Calculated properties

1. GeSiO4(010) surface in #7, film thickness 5.1 Å: PBE+D3 ionization energy 8.25 eV
2. B2 CsI(110) surface, film thickness 19.1 Å: PBE0@PBE ionization energy 6.03 eV; vs measured: CsI (Pm-3m): ionisation energy 6.45 eV (photoelectric threshold)